{"compound": "(110)-oriented RuPdGa2 surface", "space_group": "P4/mmm, tetragonal", "system": "slab thickness = 10.8 Å", "method": "LDA", "workfunction [eV]": 5.08}
{"compound": "(010)-oriented ordered Rb0.5K0.5N2 surface", "space_group": "C2/m, monoclinic", "system": "slab thickness = 8.9 Å", "method": "GGA-PBEsol", "workfunction [eV]": 1.37}
{"compound": "Be2Re", "system": "(10-10)-oriented slab, ca. 11 Å thick, outermost beryllium exchanged for gallium", "method": "GGA-PBEsol", "workfunction [eV]": 4.56}
{"compound": "(100)-oriented Rb2CrCl4 surface", "space_group": "I4/mmm, tetragonal", "system": "slab thickness = 9.9 Å", "method": "r²SCAN", "workfunction [eV]": 3.22}
{"compound": "Hf3Nb2C3N2", "system": "(110) film, about 9 Å thick (on the ordered crystal's own axes), with Si for the outermost C", "method": "HSE06", "workfunction [eV]": 4.46}
{"compound": "(11-20)-oriented V3Cr4 surface", "space_group": "R3m, rhombohedral", "system": "slab thickness = 8.1 Å", "method": "HISS", "workfunction [eV]": 4.88}
{"compound": "(110)-oriented V3Ni2 surface", "space_group": "I4/mmm, tetragonal", "system": "slab thickness = 7.0 Å", "method": "r²SCAN", "workfunction [eV]": 4.30}
{"compound": "(110)-oriented Ta8Co surface", "space_group": "I4/mmm, tetragonal", "system": "slab thickness = 6.8 Å", "method": "r2SCAN+rVV10", "workfunction [eV]": 4.99}
{"compound": "(001)-oriented HfGe surface", "space_group": "Fm-3m, cubic", "system": "slab thickness = 21.5 Å", "method": "r²SCAN", "workfunction [eV]": 4.41}
{"compound": "Sr2PtSn6", "space_group": "P-3m1", "system": "(10-10) surface, 11.6 Å film", "method": "v2-sregTM", "workfunction [eV]": 3.22}
{"compound": "(110)-oriented V3Ir surface", "space_group": "Fm-3m, cubic", "system": "slab thickness = 4.2 Å", "method": "optB88-vdW", "workfunction [eV]": 4.31}
{"compound": "Mo3S5Te", "system": "V_Mo^0 (next to 6 S) in a sheet, 27-atom host supercell", "method": "HSE06", "remark": "doubtful", "workfunction [eV]": 4.94}
{"compound": "YZnGa3", "space_group": "I4mm", "system": "(100) surface, 12.5 Å film", "method": "N12", "workfunction [eV]": 3.73}
{"compound": "SrAuP", "space_group": "Immm", "system": "(100) surface, 6.4 Å film", "method": "HSE06", "workfunction [eV]": 3.63}
{"compound": "(010)-oriented ordered InP0.5Sb0.5 surface", "space_group": "P21/m, monoclinic", "system": "slab thickness = 8.3 Å", "method": "r²SCAN", "workfunction [eV]": 4.44}
{"compound": "(110)-oriented RuPtNi2Al2 surface", "space_group": "P4mm, tetragonal", "system": "slab thickness = 7.9 Å", "method": "HSE06", "workfunction [eV]": 4.85}
{"compound": "(100)-oriented Ag2Cu7 surface", "space_group": "C2/m, monoclinic", "system": "slab thickness = 15.6 Å", "method": "HSE06", "workfunction [eV]": 4.25}
{"compound": "(100)-oriented AuGa surface", "space_group": "Pnma, orthorhombic", "system": "slab thickness = 6.1 Å", "method": "GGA-PBEsol", "workfunction [eV]": 4.45}
{"compound": "(110)-oriented TiNb surface", "space_group": "Pm-3m, cubic", "system": "slab thickness = 13.7 Å", "method": "GGA-PBEsol", "workfunction [eV]": 4.61}
{"compound": "Ba2LaO3", "system": "(001)-oriented slab, thickness: approx. 12 Å, indexing: ordered cell", "method": "LDA", "workfunction [eV]": 2.56}
{"compound": "Ag4Cu5", "system": "(001)-oriented slab, slab thickness ca. 12 Å, Miller indices {531} in the underlying cubic lattice, Pt substitution at the outermost Ag positions", "method": "GGA-PBEsol", "workfunction [eV]": 4.95}
{"compound": "(010)-oriented Pt6NiZn2 surface", "space_group": "Fmmm, orthorhombic", "system": "slab thickness = 11.2 Å", "method": "GGA-PBEsol", "workfunction [eV]": 5.66}
{"compound": "(001)-oriented Zr6Ru5Pd surface", "space_group": "Immm, orthorhombic", "system": "slab thickness = 13.8 Å", "method": "HSE06", "workfunction [eV]": 4.12}
{"compound": "(100)-oriented CaRuCoAs2 surface", "space_group": "I-4m2, tetragonal", "system": "slab thickness = 5.9 Å", "method": "GGA-PBEsol", "remark": "doubtful: the cell's symmetry or starting geometry may have kept it from a lower structure", "workfunction [eV]": 4.03}